Simulation summary

Compound & Symmetry & System & Method & Remark & Lowest optical phonon frequency at Γ (imaginary shown as negative) [cm^-1] \\
\hline
Fe$_{3}$GaSn$_{2}$ & P6/mmm, no. 191 & - & MACE-MPA-0 (machine-learned potential) & not the ground state & 91.25 \\
TaPt$_{2}$Ni & I4/mmm, no. 139 & - & MACE-MPA-0 (machine-learned potential) & - & 106.7 \\
NiPtAg$_{12}$ & P$\bar{1}$, no. 2 & - & EAM (force field) & - & 55.57 \\
C7H11NO4 & P21 & at 1 GPa & r2SCAN+D3(BJ) & - & 42.66 \\
W$_{3}$NbAl$_{2}$N$_{2}$ & P3m1, no. 156 & - & PET-MAD-S 1.6 (machine-learned potential) & - & 56.92 \\
C$_{24}$H$_{16}$ & P2$_{1}$, no. 4 & under 8 GPa & rVV10 & - & 46.63 \\
LaYCu2O4 & P-3m1 & - & GAM & - & 28.46 \\
Sc$_{2}$In$_{3}$YP$_{6}$ & P3m1, no. 156 & - & MACE-MPA-0 (machine-learned potential) & - & 39.71 \\
USi$_{3}$ & Pm$\bar{3}$m, no. 221 & (001) biaxial strain, ε = +0.5% & HSE06 & - & 187.3 \\
Ba$_{2}$AuO$_{2}$I & R$\bar{3}$m, no. 166 & - & MACE-MPA-0 (machine-learned potential) & - & 36.05 \\
Ti$_{2}$Cr$_{2}$AlC$_{3}$ & P6$_{3}$/mmc, no. 194 & - & MACE-MPA-0 (machine-learned potential) & - & 68.94 \\
NaMgScI$_{6}$ & P312, no. 149 & - & SevenNet-l3i5+D3(BJ) (machine-learned potential) & - & 32.98 \\
CaP2S4 & I4/m & - & PET-MAD-S 1.6 (machine-learned potential) & - & -252.1 \\
CaZnOTe & P6$_{3}$mc, no. 186 & - & MACE-MPA-0 (machine-learned potential) & - & 36.20 \\
Lu3HfZn2Al6 & R3m & - & PET-OMat-S (machine-learned potential) & - & 80.44 \\
In2Al2As3Sb & R3m & - & PET-OMat-S (machine-learned potential) & - & 33.34 \\
LaLiIn$_{5}$ & P4/mmm, no. 123 & - & HSE06 & - & 56.71 \\
TiWNi2Si4 & P2/m & - & PET-OMat-S (machine-learned potential) & - & 85.28 \\
Lu$_{6}$MnAs$_{2}$ & P$\bar{6}$2m, no. 189 & - & PET-OMat-S (machine-learned potential) & - & 62.81 \\
La$_{8}$Au$_{2}$Ag & C2/m, no. 12 & - & PET-MAD-S 1.6 (machine-learned potential) & - & -28.21 \\
Hf4NbGa3 & I4/mmm & - & MACE-MPA-0 (machine-learned potential) & - & 73.69 \\
C$_{5}$H$_{5}$NO$_{3}$S & P2$_{1}$/c, no. 14 & under 6 GPa & rVV10 & - & 38.76 \\
Ba$_{3}$Al$_{2}$Se$_{6}$ & I4/mmm, no. 139 & - & MACE-MPA-0 (machine-learned potential) & - & 35.29 \\
Nb$_{6}$C$_{3}$N & R3, no. 146 & - & PET-MAD-S 1.6 (machine-learned potential) & - & 160.7 \\
Fe$_{2}$Rh$_{3}$Ge & P$\bar{3}$m1, no. 164 & - & SevenNet-l3i5 (machine-learned potential) & - & 40.94 \\
HfSiC2 & P-4m2 & - & HSE06 & - & 228.2 \\
GaAl$_{4}$N$_{2}$As$_{3}$ & I$\bar{4}$m2, no. 119 & - & PBEsol & - & 61.38 \\
La3Al15Ge5O37 & Cc & - & MACE-MPA-0 (machine-learned potential) & - & 41.32 \\
BaPb$_{3}$S$_{4}$ & P4/mmm, no. 123 & - & r2SCAN & - & -82.57 \\
YAlN$_{2}$ & C2/m, no. 12 & - & SevenNet-l3i5+D3(BJ) (machine-learned potential) & - & -46.38 \\
HgZnSSe & R3m, no. 160 & (0001) biaxial strain, ε = -1.5% & PET-MAD-S 1.6+D3(BJ) (machine-learned potential) & - & 26.99 \\
Sc$_{2}$Hf$_{2}$Pd$_{9}$Pt$_{3}$ & Cm, no. 8 & - & PET-OMat-S (machine-learned potential) & - & 82.05 \\